At the r2SCAN+rVV10 level, the band of the antisymmetric Pt-C stretch of CH3 bonded to Pt (2 modes per cell) at the reacting site after the step Pt(MeCp)Me3 → C9H15Pt* + H* (Pt(MeCp)Me3 dissociates at a C-H bond of the ring's methyl) on bare Ru(0001) surface (supercell cross-section 1.0 nm²) (remark: such values missed their lab check in r2SCAN+rVV10; the product may have lower forms) shows a harmonic freq. (intensity-weighted avg.) of 564 1/cm and an ω_harm (D in place of H) of 518 1/cm.
According to r2SCAN+rVV10, the band of the in-plane vibration of H bonded to three Mo (mixed with the up-and-down vibration of H bonded to three Mo; the 3rd highest in wavenumber of 3 such; 2 modes per cell) at the reacting site before the step SiH2* → SiH* + H* (earlier: SiH4 dissociates at its bond to H, then the fragment gives H to the face) on bare Mo(110) surface (supercell cross-section 1.1 nm²) (remark: such values missed their lab check in r2SCAN+rVV10) has a harmonic freq. (intensity-weighted avg.) of 790 1/cm and an ω_harm (D in place of H) of 559 1/cm.
At the r2SCAN+rVV10 level, the band of the O-H stretch of hydrogen-bonded OH bonded to two Al and Hf (one mode per cell) at the reacting site after the step O-H* + O-Hf(OH)3* → (O)2Hf(OH)2* + H2O (earlier: HfCl4 binds at O-H and loses Cl as HCl, then H2O replaces the grafted group's Cl with OH, releasing HCl (three times)) on (0001)-oriented α-Al₂O₃ with a hydroxylated surface (15.3 bridging OH sites/nm²) (supercell cross-section 1.4 nm²) (remark: such values missed their lab check in r2SCAN+rVV10; the product may have lower forms) shows a harmonic normal-mode frequency of 3480 1/cm and an ω_harm (D in place of H) of 2533 1/cm.
At the r2SCAN+rVV10 level, the band of the rock of SiH2 bonded to two Si (one mode per cell) at the reacting site before the step H* + H* → H2(g) (with one atom from each of two neighbouring top atoms that aren't dimerised (SiH-H and SiH-H); each site atom also has an outer H) on Si(001)-2x1 with a chemisorbed H layer (supercell cross-section 2.4 nm²) (remark: less sure, as it couples to atoms that were held) shows a harmonic normal-mode frequency of 381 1/cm and an ω_harm (D in place of H) of 302 1/cm.
According to DFT-PBEsol, the band of the bend of CH bonded to two C and two Ta (mixed with the skeletal bend at CH bonded to two C and two Ta; the 8th highest in wavenumber of 9 such; one mode per cell) at the reacting site after the step RuCp2 → Ru(C5H5)* + C5H5* on bare Ta(110) surface (supercell cross-section 1.2 nm²) (remark: such values missed their lab check in r2SCAN+rVV10; the product may have lower forms) has a harmonic normal-mode frequency of 743 1/cm.
At the r2SCAN+rVV10 level, the band of the scissor of NH2 bonded to Si (4 modes per cell) at the reacting site before the step Ru(chd)(CO)3 → Ru(chd)(CO)2* + CO (chd = 1,3-cyclohexadiene) on β-Si₃N₄(0001) with NH₂ and NH coverages of 6.0 and 6.0 nm⁻² (supercell cross-section 1.5 nm²) (remark: such values missed their lab check in r2SCAN+rVV10) shows a harmonic freq. (intensity-weighted avg.) of 1531 1/cm and an ω_harm (D in place of H) of 1150 1/cm.
According to DFT-PBEsol, the band of the Al-O stretch of O bonded to Al and two Hf (mixed with the skeletal bend at Hf bonded to six O; one mode per cell) at the reacting site after the step O-H* + AlEt3 → O-AlEt2* + C2H6 on hydroxylated (1̄11)-oriented monoclinic HfO₂ surface with 2.3 × 10¹⁴ terminal and 2.3 × 10¹⁴ bridging OH per cm² (supercell cross-section 1.3 nm²) (remark: such values missed their lab check in r2SCAN+rVV10; the product may have lower forms) has a harmonic normal-mode frequency of 743 1/cm.
At the rev-vdW-DF2 level, the band of the symmetric C-H stretch of CH3 bonded to O (3 modes per cell) at the reacting site before the step O-Hf(OMe)3* → O-HfH(OMe)2* + H2C=O (earlier: Hf(OMe)4 monomer binds at O-H and loses OMe as MeOH) on Q³ α-cristobalite SiO₂(101) surface (4.9 SiOH nm⁻²) (supercell cross-section 1.6 nm²) (remark: such values missed their lab check in r2SCAN+rVV10) shows a harmonic freq. (intensity-weighted avg.) of 2906 1/cm.
According to RPBE at r2SCAN's lattice, Y on Zr's site next to interstitial H in ZrSiO4 (I41/amd) (charge 0, C1 symmetry, local vibrational mode: the highest of 4, mainly a stretch of O-H) (remark: the structure may be metastable in r2SCAN; rough, as the stretch pulls hard on its neighbours) has a mode frequency (harmonic) of 3061 1/cm.
At the RPBE at r2SCAN's lattice level, B on Ga's site next to a vacancy of Ga in zinc-blende GaAs (F-43m) (charge -1, Cs symmetry, local vibrational mode: the 3rd highest of 3) shows a vibrational wavenumber in the harmonic approximation using a cell with 64 sites and a single k point of 493 1/cm.
At the RPBE level, a substitutional Al impurity next to a H interstitial (Al_Ge–Hᵢ) in germanium (at the measured lattice, charge 0, Cs symmetry, local vibrational mode: the 3rd highest of 5) (remark: the cell may be too small) shows a vibrational wavenumber in the harmonic approximation using a cell with 64 sites and a single k point of 414 1/cm.
According to rev-vdW-DF2, the band of the antisymmetric Si-C stretch of CH3 bonded to Si (mixed with the rock of CH3 bonded to Si; 2 modes per cell) at the reacting site after the step SiMe3(NMe2) → SiMe3* + NMe2* on bare Rh(111) (1.0 nm² cell) (remark: such values missed their lab check in r2SCAN+rVV10; the product may have lower forms) has a harmonic freq. (intensity-weighted avg.) of 642 1/cm.
At the DFT-PBEsol level, the band of the symmetric N-H stretch of weakly hydrogen-bonded NH2 bonded to Hf (one mode per cell) at the reacting site before the step N-H* + N-Hf(NH2)3* → (N)2Hf(NH2)2* + NH3 (earlier: HfCl4 binds at N-H and loses Cl as HCl, then NH3 replaces the grafted group's Cl with NH2, releasing HCl (three times)) on AlN(10-10), with one NH2 on each top Al and one H on each top N (0.9 nm² cell) (remark: another conformer than in r2SCAN+rVV10) shows a harmonic normal-mode frequency of 3328 1/cm.
At the DFT (r2SCAN) level, As on N's site next to Be on Ga's site in wurtzite GaN (P63mc) (charge +1, Cs symmetry, local vibrational mode: the 3rd highest of 7, mostly of atoms other than the defect's Be, in a phonon gap) (remark: its lab check passed, but had no case like this; the structure may be metastable in r2SCAN; the structure changed as it relaxed) shows a mode frequency (harmonic) of 521 1/cm.
According to rev-vdW-DF2, the band of the C-C stretch of CH3 bonded to C (mixed with the wag of CH2 bonded to C and Ru; rock of CH2 bonded to C and Ru; the higher in wavenumber of 2 such; one mode per cell) at the reacting site after the step Ru(dmbd)(CO)3 → Ru(dmbd)(CO)2* + CO* (dmbd = 2,3-dimethylbutadiene) on bare W(110) surface (supercell cross-section 1.1 nm²) (remark: such values missed their lab check in r2SCAN+rVV10; the product may have lower forms) has a harmonic normal-mode frequency of 883 1/cm.
According to r2SCAN+rVV10, the band of the bend of OH bonded to two La (the highest in wavenumber of 3 such; one mode per cell) at the reacting site before the step O-H* + HfCl4 → O-HfCl3* + HCl on La₂O₃(0001) (hexagonal, hydroxylated, 10.0 OH/nm²) (supercell cross-section 1.2 nm²) (remark: such values missed their lab check in r2SCAN+rVV10; one of several forms of this termination) has a harmonic normal-mode frequency of 747 1/cm and an ω_harm (D in place of H) of 540 1/cm.
According to DFT-PBEsol, the band of the antisymmetric C-H stretch of CH3 bonded to Si (4 modes per cell) at the reacting site after the step SiMe3Cl → SiMe3* + Cl* on bare TiN(100) (1.2 nm² cell) (remark: such values missed their lab check in r2SCAN+rVV10; the product may have lower forms) has a harmonic freq. (intensity-weighted avg.) of 3014 1/cm.
At the PBEsol at r2SCAN's lattice level, a Si-on-C antisite next to a Si-on-C antisite (Si_C–Si_C) in 4H-silicon carbide (4H polytype, charge 0, Cs symmetry, local vibrational mode: the 2nd highest of 5, mainly a stretch of Si-Si, in a phonon gap) (remark: its lab check passed, but had no case like this) shows a mode frequency (harmonic) of 659 1/cm.
According to RPBE, Cl at the S position next to O at the S position (Cl_S–O_S) in molybdenite (molybdenum disulphide) (P6₃/mmc, hexagonal) (2H polytype, at the measured lattice, charge 0, Cs symmetry, local vibrational mode: the 2nd highest of 3) has a mode frequency (harmonic) of 486 1/cm.
According to PBEsol at r2SCAN's lattice, Ag at the Zn position next to Si at the Zn position (Ag_Zn–Si_Zn) in zinc oxide (charge +1, C1 symmetry, local vibrational mode: the 2nd highest of 5) (remark: its lab check passed, but had no case like this) has a mode frequency (harmonic) of 798 1/cm.
According to RPBE at r2SCAN's lattice, Be at the In position next to the P vacancy (Be_In–V_P) in indium phosphide (charge 0, Cs symmetry, local vibrational mode: the 2nd highest of 9) has a vibrational wavenumber in the harmonic approximation using a cell with 64 sites and a single k point of 582 1/cm.